DFT results

Calculations on BaCa3Zn2N2As2 (space group Pm) with BLYP yield a computed band gap of 0.82 eV. With PBEsol, we obtain for Si2CN4 (space group Aea2) (-4.5% biaxial strain in the (010) plane) a computed band gap of 4.19 eV.